r²SCAN+rVV10 gives Gd₆IrCl₁₀ in P1̄, triclinic a separation of the two highest valence bands in the VBM spin channel of 0.24 eV.
r²SCAN gives Na<sub>2</sub>Cu(CO<sub>3</sub>)(PO<sub>4</sub>) in P2<sub>1</sub>/m a separation of the two highest valence bands in the VBM spin channel of 0.00 eV.
r²SCAN predicts that La2MgTcO6 in C2/m has a separation of the two highest valence bands in the VBM spin channel of 0.16 eV.
r²SCAN predicts that Ca<sub>6</sub>PuO<sub>8</sub> in Fm-3m has a separation of the two highest valence bands in the VBM spin channel of 0.33 eV and an energy distance to the opposite-spin VBM of 2.42 eV.
r²SCAN gives Ra2EuNbO6 in Fm-3m a separation of the two highest valence bands in the VBM spin channel of 0.00 eV.
r²SCAN predicts that K<sub>3</sub>PuF<sub>6</sub> in P2<sub>1</sub>/c has a separation of the two highest valence bands in the VBM spin channel of 0.00 eV.
r²SCAN+rVV10 predicts that KCeUS<sub>4</sub> in Imma has a separation of the two highest valence bands in the VBM spin channel of 0.40 eV and an energy distance to the opposite-spin VBM of 0.02 eV.
r²SCAN gives SrMn<sub>2</sub>As<sub>2</sub> in I4/mmm a separation of the two highest valence bands in the VBM spin channel of 0.20 eV.
r²SCAN+U+rVV10 predicts that Cs<sub>2</sub>FeSnBr<sub>6</sub> in Immm has a separation of the two highest valence bands in the VBM spin channel of 0.27 eV.
r²SCAN+U gives MgVBO<sub>4</sub> in Cmcm a separation of the two highest valence bands in the VBM spin channel of 0.00 eV.
r²SCAN+U predicts that Ca<sub>4</sub>Mn<sub>2</sub>Al<sub>2</sub>O<sub>11</sub> in Fmmm has a separation of the two highest valence bands in the VBM spin channel of 0.64 eV.
r²SCAN predicts that CuSO<sub>4</sub> (cupric sulfate) in C2/c has a separation of the two highest valence bands in the VBM spin channel of 0.30 eV.